Simulation summary

Task: estimate the ωB97X-D3(BJ) result for the transition state of the gas-phase protolysis TaI5 + HBr → TaBrI4 + HI (singlet path).
Answer: Ta-I distance (breaking bond) 2.91 Å, Ta-I Mayer bond order (breaking bond) 0.66, H-Br distance (breaking bond) 1.74 Å, H-Br Mayer bond order (breaking bond) 0.39, Ta-Br distance (forming bond) 2.71 Å and Ta-Br Mayer bond order (forming bond) 0.65

Q: What does ωB97X-D3(BJ) give for the transition state of the gas-phase protolysis TaI5 + HN(CH3)2 → Ta(N(CH3)2)I4 + HI (singlet path, step 2 of 2)?
A: The Ta-I distance (bond that the reaction breaks) is 4.36 Å, the Ta-I Mayer bond order (bond that the reaction breaks) is 0.09, the H-N distance (bond that the reaction breaks) is 1.43 Å, the H-N Mayer bond order (bond that the reaction breaks) is 0.24, the Ta-N distance (bond that the reaction forms) is 2.07 Å and the Ta-N Mayer bond order (bond that the reaction forms) is 0.90.